Simulation summary

Within r²SCAN+rVV10, the band of the Si-O stretch of O bonded to Hf and Si (mixed with the Hf-O stretch of O bonded to Hf and Si; one mode per cell) at the reacting site before the step Hf-O-H* + ZnEt2 → Hf-O-ZnEt* + C2H6 (earlier: HfCl4 binds at O-H and loses Cl as HCl, then H2O replaces the grafted group's Cl with OH, releasing HCl (three times)) on α-cristobalite SiO2(101) with 4.9 single silanols per nm² (1.6 nm² cell) is found to have a ⟨d⟩ of the stretching bonds of 1.608 Å, an axial component of the bond's Cartesian interatomic force constant of 26.6 eV/Å² and a weight of the assigned motion in the band of 49 %.